First-principles data

r²SCAN gives H substituting for O (H_{O}) (site 1 of 4) in Ba2ZnO3 (No. 15) (1 in every 12 substituted) a cell length a of 5.742 Å, a lattice constant b of 11.51 Å, a unit-cell parameter c of 12.63 Å, a doped-site bond distance d_avg, averaged over the 2 nearest neighbours of 1.812 Å and a ΔV/V (per-atom volumes) of -0.208 %.